Calculated properties

Task: estimate the mBEEF result for K2SnSe3 (P-1).
Answer: computed VBM–CBM gap 2.3 eV